Within PBE+D3(BJ), Ti₂CO₂ (No. 119) is found to have a calculated lowest direct bandgap of 0.909 eV.

Within HSE06@PBE, 19H-silicon carbide (+0.5% isotropic strain within the (10-10) plane) is found to have a calculated lowest direct bandgap of 4.145 eV. Experiment gives unstrained SiC (cubic, F-43m) a smallest direct gap of 6.0 eV (300 K).

Within GW (G₀W₀@PBE), YScTa2O8 (P2) (+1% biaxial strain in the (001) plane) is found to have a calculated lowest direct bandgap of 5.961 eV.

zinc-blende ZnS (No. 216) (strained +4.5% in shear between [110] and [001]) was studied in HSE06@PBE, where its calculated lowest direct bandgap equals 3.235 eV. In experiments on unstrained ZnS (sphalerite, F-43m), the band gap is 3.6 eV.